GGA-PBEsol run on TiPbSe [P4/nmm] finished: E_form = -0.30 eV per atom
rev-vdW-DF2 run on LaFBr2 [P63/mmc] finished: E_form = -3.00 eV per atom
r²SCAN run on K3InF6 [I4/m] finished: E_form = -2.98 eV per atom
GGA-PBEsol run on LaTiAl2O6 [P4/mmm] finished: E_form = -2.90 eV per atom
MACE-MPA-0 (machine-learned potential) run on URu4B [P6/mmm] finished: E_form = -0.13 eV per atom
MS1 run on TiMnIrRu [P42/mmc] finished: E_form = -0.63 eV per atom
r²SCAN run on ZrTa3Si2 [Fmm2] finished: E_form = -0.63 eV per atom
r²SCAN run on Sc6TeSe4 [C2/m] finished: E_form = -1.53 eV per atom
GGA-PBEsol run on Ca4TaNbO9 [P3c1] finished: E_form = -3.12 eV per atom
GGA-PBEsol run on CsIrS2 [R3m] finished: E_form = -0.74 eV per atom
OFR2 run on TaNiGe [Pnma] finished: E_form = -0.44 eV per atom
MACE-MPA-0 (machine-learned potential) run on BaMgO2 [P4/mmm] finished: E_form = -2.12 eV per atom